[hybrid DFT (HSE06)] α-SrTa2O6, Br_O (site 2 of 4), substitution level 1/24: total spin moment m_s of the cell = 1 μ_B, largest local magnetic moment (spin contribution) = 0.162 μ_B
[hybrid DFT (HSE06)] NiGa2O4 in I4_1/amd, Ti_Ga, substitution level 1/8 (remark: doubtful): total spin moment m_s of the cell = 7 μ_B, largest local magnetic moment (spin contribution) = 1.755 μ_B
[DFT (LDA)] CaInCl3 in Cmcm, neutral H_i, calculated in a cell of 30 atoms: total spin moment m_s of the cell = 0.999 μ_B, largest local magnetic moment (spin contribution) = 0.315 μ_B
[SCAN+rVV10] rock-salt PbTe in Fm-3m, Pt substituting for Pb, 1 in 16 (remark: doubtful: the moment doesn't fit the electron count, so bands are partly filled on this k-mesh): total spin moment m_s of the cell = 0.500 μ_B, largest local magnetic moment (spin contribution) = 0.121 μ_B
[DFT (r2SCAN)] LiVN2 in I-42d, neutral Va_Li, calculated in a cell of 40 atoms: total spin moment m_s of the cell = 1 μ_B, largest local magnetic moment (spin contribution) = 0.093 μ_B
[MS-PBEl] FeSeO3F in P21/c, S substituting for O (site 1 of 3), 1 in 24 (remark: not the ground state): total spin moment m_s of the cell = 40 μ_B, largest local magnetic moment (spin contribution) = 4.162 μ_B
[DFT (r2SCAN)] CrGa2AlO6 in R3, neutral Al-on-Cr antisite, 40-atom cell: total spin moment m_s of the cell = 9 μ_B, largest local magnetic moment (spin contribution) = 2.565 μ_B
[revTPSS] BiTaO4 in P-1, Ru substituting for Bi (site 2 of 2), 1 in 4: total spin moment m_s of the cell = 3 μ_B, largest local magnetic moment (spin contribution) = 2.309 μ_B